Computed values

r²SCAN+U gives MgMn<sub>6</sub>Nb<sub>4</sub>O<sub>18</sub> [P3] a V/N of 11.8 A^3/atom.

r²SCAN+U predicts that Sr2CuPtO6 [I4/m] has a V/N of 12.3 A^3/atom.

r²SCAN+SOC gives Fr<sub>2</sub>HgCl<sub>4</sub> [I4/mmm] a VB spin splitting of 0.00 meV, a VB spin-splitting coefficient α of 0.00 eV Å, a SOC-induced conduction-band spin splitting of 0.00 meV and a k-linear conduction-band spin-splitting coefficient of 0.00 eV Å.

r²SCAN gives CaPt<sub>4</sub>In [F-43m] an average net Bader charge per Ca atom of 1.43 e, an average net Bader charge per Pt atom of -0.55 e and an average net Bader charge per In atom of 0.76 e.